Computed values

Boltzmann transport in two models of scattering (r2SCAN's bands fitted to HSE06's, with spin-orbit coupling) predicts that BiSb$_3$Te$_6$ (#160) (temperature: 600, bands: hse06, doping: 19) has a two-signed thermopower at 600 K of -46 uV/K. Boltzmann transport in two models of scattering (r2SCAN's bands fitted to HSE06's, with spin-orbit coupling) predicts that HgP$_2$ (#194) has a two-signed thermopower at 600 K of 0.0 uV/K.